Simulation summary

When an intermediate formed when MoO2F2 undergoes gas-phase ligand exchange with BH3 to yield MoH(O)2F and BH2F (singlet, whose only reacting bonds are the old Mo-F and the new Mo-H, off the path) is calculated with ωB97X-D3(BJ), the B-F distance (bond that the reaction forms) is 3.91 Å and the B-F Mayer bond order (bond that the reaction forms) is 0.00.
When the second transition state in the aqueous cleavage of the B-F bond of [B(OH)3-F]⁻ by acid hydrolysis with H3O⁺ (3 further explicit waters, etchant at 1 mol/L, dissociative path; at this point: B-O forms and H transfer) is calculated with B3LYP-D4/C-PCM, the B-F distance (bond to the leaving group) is 3.919 Å, the magnitude of the imaginary frequency is 219 cm-1, the B-O distance (forming bond) is 1.940 Å and the angle between the forming bond and the bond to the leaving group is 37 degrees.
When gaseous BF2Cl is calculated with PBE0-D3(BJ), the B-F distance (centre to ligand) is 1.310 Å, the B-Cl distance (centre to ligand) is 1.740 Å, the intrinsic atomic orbital charge on the central B is 0.78 e and the Bader charge on the central B is 2.36 e.
When gaseous BF3(CO) is calculated with PBE0-D3(BJ), the B-F distance (centre to ligand) is 1.313 Å, the B-C distance (centre to ligand) is 2.788 Å, the intrinsic atomic orbital charge on the central B is 1.03 e and the Bader charge on the central B is 2.48 e.
We ran ωB97X-D3(BJ) on gaseous BF(NH2)2 (name: diaminofluoroborane) and found that its B-F distance is 1.357 Å, its B-N distance (center to ligand) is 1.415 Å, its F-B-N angle is 118 degrees and its N-B-N angle is 125 degrees.
We ran ωB97X-D3(BJ) on gaseous BF(OH)2⁺ (doublet, cation of: fluorodihydroxyborane) and found that its B-F distance is 1.276 Å, its B-O distance (center to ligand) is 1.390 Å, its smallest F-B-O angle is 128 degrees, its largest F-B-O angle is 131 degrees and its O-B-O angle is 101 degrees.
We ran ωB97X-D3(BJ) on the product complex of the gas-phase ligand exchange GaF3 + BCl3 → GaClF2 + BCl2F (singlet) and found that its B-F distance (bond that the reaction forms) is 1.31 Å and its B-F Mayer bond order (bond that the reaction forms) is 1.30.